Calculated properties

With CCSD(T)//ωB97X-D3(BJ), we obtain for dissociative electron attachment to gas-phase ZrF$_{2}$Cl yielding F⁻ and ZrFCl (remark: not checked against measurements) a thermochemical threshold energy at 0 K of 3.61 eV.